First-principles data

Within PET-OMATPES, in a cluster expansion on structures that the potential relaxed and DFT didn't, Ge₂LaNiSi in I4mm (pair: Ge Si) is found to have an ordering energy by a learned potential's cluster expansion of 3 meV per atom. Within PET-MAD, in a cluster expansion on structures that the potential relaxed and DFT didn't, LiTaMoO6 in P21/c (pair: Mo Ta) is found to have an ordering energy by a learned potential's cluster expansion of 3 meV per atom.